First-principles data

When Pt diffusion along the coincidence interface of Ir(111) with Ti-terminated TiN(111) (matched at 16:13 surface cells, rotated by 13.9°, TiN strained by 0.8% and 0.8%) is calculated with GGA-PBEsol (remark: the same calculation in r2SCAN missed its lab check; an idealized interface; metastable, as the host can rebuild around the defect), the migration energy of the Pt–vacancy pair on Ir sites along [-101] is 2.54 eV and the migration energy of the Pt–vacancy pair on Ir sites along [1-21] is 2.54 eV.
We ran r²SCAN on Pt diffusion in the Ir bulk (remark: this method missed its lab check) and found that its migration energy of the Pt–vacancy pair on Ir sites is 2.66 eV.